First-principles data

reaction O2* → 2 O* on Ru(0001) precovered with 2.9 tmm per nm², 1.02 nm² cell, tmm: trimethylenemethane by rev-vdW-DF2 (remark: this method missed its lab check on clean surfaces' barriers; no saddle, as the path falls straight to the products; the top lies below the separated reactants or products) => proposed-path peak energy vs. separately adsorbed products 3.44 eV